DFT results

cyclo[C(CH2)CHCHCHCH](ads) + O(ads) → cyclo[C(CH)CHCHCHCH](ads) + OH(ads) on Rh(100); rev-vdW-DF2 (remark: this method missed its lab check); activation energy E_a (reference: reactants adsorbed separately) 1.44 eV
NH3* + O* -> NH2* + OH* on Mo/Si-terminated tetragonal MoSi2 (110); RPBE//rev-vdW-DF2; activation energy E_a (reference: reactants adsorbed separately) 1.06 eV